HSE06 + SOC predicts that holes in the valence band of triclinic C4H14CaN2O7 (space group P-1, no. 2) has a thermoelectric power (TEP) at 900 K with doping of 1e+18 per cubic centimetre of 770 μV/K, a thermoelectric power (TEP) at 900 K with doping of 1e+19 per cubic centimetre of 571 μV/K, a thermoelectric power (TEP) at 900 K with doping of 1e+20 per cubic centimetre of 372 μV/K and a thermoelectric power (TEP) at 900 K with doping of 1e+21 per cubic centimetre of 173 μV/K.
r2SCAN + SOC gives electrons in the conduction band of hexagonal BaSi4O9 (space group P-6c2, no. 188) a thermoelectric power (TEP) at 900 K with doping of 1e+18 per cubic centimetre of -588 μV/K, a thermoelectric power (TEP) at 900 K with doping of 1e+19 per cubic centimetre of -391 μV/K, a thermoelectric power (TEP) at 900 K with doping of 1e+20 per cubic centimetre of -205 μV/K and a thermoelectric power (TEP) at 900 K with doping of 1e+21 per cubic centimetre of -88 μV/K.